Crystal	Space group	Functional	Remark	IrGe–IrPb mixing energy (Pnma endmembers as reference) [meV/atom]
orthorhombic PbIr₂Ge	Pmc2₁, no. 26	r2SCAN meta-GGA	doubtful: the cell and its end members may not have kept one structure	138.6